Calculated properties

- monoclinic InSrSi (space group C2/m): DFT-r2SCAN calculated band gap Eg 0.00 eV
- tetragonal PtCs4S (space group P4/mmm): DFT-HSE06 calculated band gap Eg 1.98 eV